- HfZr2Se3Te3 [Cm]: LDA (remark: doubtful: it includes the strain energy of another functional's geometry) enthalpy of formation -1.08 eV/atom
- SrRuZnP [P4/nmm]: vdW-DF-C09 (remark: doubtful: it includes the strain energy of another functional's geometry) enthalpy of formation -0.56 eV/atom
- V$_3$NbTe$_8$ [No. 166], 2D sheet, 1-layer slab: HSE06+D3(BJ) (remark: doubtful: it includes the strain energy of another functional's geometry) enthalpy of formation -0.30 eV/atom
- trigonal CeCs2Cl6 [No. 164]: SCAN (remark: doubtful: it includes the strain energy of another functional's geometry) enthalpy of formation -2.37 eV/atom; vs lab value: CeCs2Cl6 (phase not stated): formation enthalpy = -1974.1 kJ/mol (298 K)
- Mo$_2$Nb$_6$Hf [No. 12]: PET-OMat-S (machine-learned potential) enthalpy of formation -0.04 eV/atom
- chalcopyrite silver aluminum disulfide [No. 122]: r²SCAN enthalpy of formation -0.92 eV/atom
- La$_6$NSe$_3$S$_2$ [No. 12]: GGA-PBEsol enthalpy of formation -1.98 eV/atom
- Ni4AgAl5 [P4/mmm]: BEEF-vdW (remark: doubtful: it includes the strain energy of another functional's geometry) enthalpy of formation -0.53 eV/atom
- Ag$_2$ScO$_4$ [No. 88]: SevenNet-0 (machine-learned potential) enthalpy of formation -1.26 eV/atom
- Ag$_3$Te$_2$ [No. 113]: AM05 (remark: doubtful: it includes the strain energy of another functional's geometry) enthalpy of formation 0.05 eV/atom
- InAg$_2$Au$_3$ [No. 187]: HSE (remark: doubtful: it includes the strain energy of another functional's geometry) enthalpy of formation 0.02 eV/atom
- Co$_2$TiSe$_3$ [No. 11], 2D sheet, 1-layer slab: r²SCAN (remark: doubtful: it includes the strain energy of another functional's geometry) enthalpy of formation -0.67 eV/atom
- NbLa$_6$O$_{12}$ [No. 148]: MACE-MPA-0 (machine-learned potential) enthalpy of formation -3.44 eV/atom
- Mo$_4$ZrHfO$_{16}$ [No. 5]: HSE enthalpy of formation -2.42 eV/atom
- CoMo$_5$Ta$_6$ [No. 71]: r²SCAN+rVV10 enthalpy of formation -0.17 eV/atom
- Sc3RuPt2 [P-3m1]: HSE (remark: doubtful: it includes the strain energy of another functional's geometry) enthalpy of formation -1.20 eV/atom
- AgPdSc [No. 63]: r²SCAN+SOC enthalpy of formation -0.62 eV/atom
- Au$_4$RuSc$_5$ [No. 123]: LAK (remark: doubtful: it includes the strain energy of another functional's geometry) enthalpy of formation -0.76 eV/atom
- Pb$_5$Sn$_3$Ru [No. 38]: GGA-PBEsol enthalpy of formation 0.05 eV/atom
- ordered Ga$_2$S$_{1.5}$Te$_{1.5}$ [No. 8], 2D sheet, 1-layer slab: rVV10 enthalpy of formation -0.32 eV/atom
- Cs2Rb4Au6Sb3As [Pm]: AM05 enthalpy of formation -0.42 eV/atom
- Sc$_6$GeS$_5$ [No. 12]: r²SCAN+SOC enthalpy of formation -1.97 eV/atom
- Mo$_2$WNbSi$_2$Ge$_6$ [No. 44]: r²SCAN enthalpy of formation -0.14 eV/atom
- YbLaH$_2$O$_4$ [No. 6]: MACE-MPA-0+D3(BJ) (machine-learned potential) enthalpy of formation -2.47 eV/atom